With DFT (LDA), we obtain for NaAgZnSiTe4 in No. 82 a calculated E_gap of 1.21 eV.